Computed values

Crystal; Symmetry; Method; Calculated band gap [eV]
RhAsO4; Cmcm; DFT-r2SCAN; 0.61
BaBe2Si2; I4/mmm; DFT-r2SCAN; 0.00